Calculated properties

| formula | symmetry | functional | result |
|---|---|---|---|
| Ca3GaPd8 | R3m, No. 160 | r²SCAN | palladium 4d occupation number per atom 9.4; Pd 4d-band center vs. EF (occupied states) -2.73 eV; gallium 4s occupation number per atom 1.6; Ga 4s-band center vs. EF (occupied states) -5.53 eV; gallium 4p occupation number per atom 1.9; Ga 4p-band center vs. EF (occupied states) -3.12 eV |
| Ruddlesden-Popper Fe3O10Sr4 | - | r2SCAN+U | elastic shear modulus 85.2 GPa; Young's modulus 214 GPa; Poisson's ratio 0.25; volumetric mass density 5.45 g/cm³; bulk modulus 145 GPa; universal anisotropy factor AU 0.03 |
| CsO7PaV2 | P4/mmm, No. 123 | r²SCAN | size of the V NMR quadrupolar coupling CQ 0.860 MHz; highest ν_NQR(V) 0.184 MHz |
| CuInSe8Ti4 | R3m, No. 160 | r²SCAN | bandgap pressure coefficient αP -5.7 meV/GPa; computed hydrostatic deformation potential of the gap (dE_g/dlnV) 0.42 eV; computed V(∂Eg^dir/∂V) 0.20 eV; volume dependence of the magnetic moment, ∂ln m/∂ln V 0.58; bulk modulus 74.4 GPa |